Simulation summary

With DFT-PBEsol, we obtain for a neutral Co-on-Zr antisite (next to 12 Co and 4 Zr) in Zr3Co8Zn (space group Cm) (36-atom cell) (remark: doubtful: it relaxed to a cell whose proportions differ from the given one's by over 8%) a N(E) within ~0.4 eV of EF of 1.270 states/eV per atom, a spin polarisation near the Fermi level of -43.04 %, a total spin moment ms of the cell of 19.12 μB and a maximum site-projected spin moment of 1.476 μB.
Calculations on trigonal hafnium zirconium tantalum selenide (HfZrTaSe₆) (space group P3m1, trigonal) with HSE06+D3(BJ) yield a N(E) within ~0.4 eV of EF of 0.223 states/eV per atom.
With HSEsol, we obtain for Y3Ag3Si2Ge (space group P31m) a N(E) within ~0.4 eV of EF of 0.112 states/eV per atom.
With DFT-r2SCAN, we obtain for Nb substituting for Zr (site 3 of 3) in HfZr3C2N2 (space group Pmm2) (1 in 12) a N(E) within ~0.4 eV of EF of 0.252 states/eV per atom.
Calculations on neutral antisite Zr on the Hf sublattice in hexagonal hafnium zirconium tin nitride (HfZrSnN) (space group P6̄m2, hexagonal) (32-atom cell) with DFT-PBEsol yield a N(E) within ~0.4 eV of EF of 0.436 states/eV per atom.
With DFT-r2SCAN, we obtain for cubic FeCoNiAl intermetallic (space group F4̄3m, cubic) a N(E) within ~0.4 eV of EF of 0.610 states/eV per atom, a spin polarisation near the Fermi level of -55.43 % and a maximum site-projected spin moment of 3.181 μB.
With DFT-HSE06, we obtain for Al-site Zn in A15 Mo₃Al (space group Pm3̄n, cubic) (1 in 8) a N(E) within ~0.4 eV of EF of 0.342 states/eV per atom.
Calculations on a neutral missing Sr atom (site 4 of 5) in tetragonal Sr₁₄CaMg intermetallic (space group P4/mmm, tetragonal) (32-atom cell) with DFT-r2SCAN yield a N(E) within ~0.4 eV of EF of 1.231 states/eV per atom.
Calculations on cubic iron niobium fluoride (FeNbF₆) (space group Fm3̄m, cubic) with DFT (LDA) yield a N(E) within ~0.4 eV of EF of 0.579 states/eV per atom, a spin polarisation near the Fermi level of -91.90 % and a maximum site-projected spin moment of 3.576 μB.
Calculations on O-site Cl (site 2 of 6) in orthorhombic strontium lanthanum titanium oxide (SrLa₃Ti₄O₁₂) (space group Pmm2, orthorhombic) (1 in 24) with DFT-r2SCAN yield a N(E) within ~0.4 eV of EF of 0.429 states/eV per atom.
Calculations on C-site Si in hexagonal Mo₅Ge₃C (space group P6₃/mcm, hexagonal) (1 in 4) with DFT (LDA) yield a N(E) within ~0.4 eV of EF of 0.787 states/eV per atom.
Calculations on a neutral Cu self-interstitial in tetragonal PtAu₂Cu₄ intermetallic (space group I4/mmm, tetragonal) (28-atom cell) with r²SCAN+SOC yield a N(E) within ~0.4 eV of EF of 0.317 states/eV per atom.